Q: What does transition-state theory on optB88-vdW//r2SCAN+rVV10 (no better than guessing on published processes) give for the initial uptake of WCl5 after the inhibitor acetylacetone (enol) (100 Pa; a full layer wherever it stays) on bare TiN(100) versus amorphous SiO2 with 4.1 OH per nm² (precursor at 10 Pa) (remark: r2SCAN+rVV10 missed its lab check on sticking probabilities; first steps on ideal surfaces, not a film's selectivity; one patch of a glass that a learned potential made; the limits are for a further step that takes 1 s or no time; the slab has a lower form; this approach missed its lab check on selectivity)?
A: The lower limit of log10(uptake rate on TiN(100) / uptake rate on SiO$_{2}$) at 250 °C is -12.8, the lower limit of log10(uptake rate on TiN(100) / uptake rate on SiO$_{2}$) at 400 °C is -11.3, the lower limit of log10(uptake rate on TiN(100) / uptake rate on SiO$_{2}$) at 550 °C is -11.1, the upper end of the estimated range of log10 of the TiN(100)-to-SiO$_{2}$ uptake rate ratio at 250 °C is 0.1, the upper end of the estimated range of log10 of the TiN(100)-to-SiO$_{2}$ uptake rate ratio at 400 °C is -7.3 and the upper end of the estimated range of log10 of the TiN(100)-to-SiO$_{2}$ uptake rate ratio at 550 °C is -6.5.